First-principles data

Task: estimate the r2SCAN result for NaDyO$_{2}$ (sodium dysprosium oxide) (space group I4$_{1}$/amd, no. 141) (remark: 4f moments left out).
Answer: net magnetic moment μ 0.00 μB per atom

Q: What does r2SCAN+U give for Gd2W4O15 (space group P21/c) (remark: without LO-TO splitting)?
A: The ω$_{max}$(Γ) is 1008 cm^-1.